TiFeAl2 (space group F-43m) by DFT-HSE06 => theoretical bandgap 1.17 eV
Zr2AlSi2 (space group Immm), (100) surface, 7.7 Å film by DFT-HSE06 => theoretical bandgap 0.00 eV
CaRh2B2(010) surface (space group Fddd), d_slab = 9.2 Å by r2SCAN+SOC => E_surf 1.83 J/m2
VFe4S4 (space group I4/m) by MACE-MPA-0 (machine-learned potential) => bulk modulus B_0 49 GPa
UAsTe (space group P4/nmm), (100) surface, 4.1 Å film by PBEsol+SOC (remark: doubtful) => E_surf 0.84 J/m2
Mn2Cr3AlS8 (space group R-3m), neutral native S interstitial, 28-atom supercell, referenced to the pure elements by DFT-HSE06 (remark: doubtful: it includes the strain energy of another functional's geometry) => E_form 2.15 eV
YWC2 (space group Pnma), (110) surface, 5.8 Å film by DFT-PBEsol => work function 3.79 eV
Fr3Cu3As2 (space group R-3m), Sn on the As site, 1-in-8 replacement by r2SCAN+D3(BJ) => substitution energy 1.67 eV
BaP2O4H4 (space group Ccce), F substituting for O, 1 in 16 by r2SCAN0 (remark: doubtful) => theoretical largest eigenvalue gap in the neighborhood of the Fermi level 4.123 eV
Nb5S2 (space group P-1), neutral Nb-site vacancy (13-fold site), 28 atoms per supercell by DFT-r2SCAN => DOS within ~0.4 eV of E_F 0.652 states/eV per atom
HfTaSe2Te2 (space group P2/m), sheet, 2-layer slab by r2SCAN+rVV10+SOC => theoretical bandgap 0.00 eV
4H-carborundum (space group P6_3mc) by DFT-HSE06 => theoretical bandgap 3.14 eV; vs lab value: band gap 3.3 eV (4H, approximate)
CaPdO3 (space group P6_322), neutral Pd-site vacancy, 30 atoms per supercell by DFT-r2SCAN => total spin moment m_s of the cell 4.002 μB, maximum site-projected spin moment 0.411 μB
Ge5Si3C6 (space group Cm), Bi on the Ge site (site 4 of 5), 1-in-15 replacement by GFN1-xTB (tight binding) => DOS within ~0.4 eV of E_F 0.146 states/eV per atom
LaY2Pd9 (space group P4/mmm), Cu substituting for Pd (site 2 of 4), 1 in 18 by DFT-r2SCAN => lattice parameter a 4.119 Å, unit cell dimension c 12.38 Å, avg. dopant–NN distance (12 neighbors) 2.885 Å, lattice volume change on a per-atom basis -0.593 %
LaY3Ga4 (space group P4/mmm), Pb on the Ga site, 1-in-16 replacement by DFT-r2SCAN => substitution energy 0.38 eV